Calculated properties

C32H20Cl4Cu2N2O8 (C2/m); r2SCAN+rVV10; average partial charge on nitrogen by Bader partitioning: -1.30 e; average partial charge on hydrogen by Bader partitioning: 0.10 e; average partial charge on copper by Bader partitioning: 1.20 e; average partial charge on carbon by Bader partitioning: 0.28 e; average partial charge on oxygen by Bader partitioning: -1.21 e; average partial charge on chlorine by Bader partitioning: -0.25 e